First-principles data

With DFT-HSE06, we obtain for Ag2BiGaS4 (I-42m) a theoretical VBM–CBM gap of 1.30 eV. With M06, we obtain for carbon dioxide (P6_222) a theoretical VBM–CBM gap of 9.51 eV. With HLE17, we obtain for Ti2TaSn (P42/mmc) (+2% biaxial strain in the (001) plane) a theoretical VBM–CBM gap of 0.00 eV. Calculations on C30H16N9 (P-1) with r2SCAN+D3(BJ) yield a theoretical VBM–CBM gap of 0.15 eV.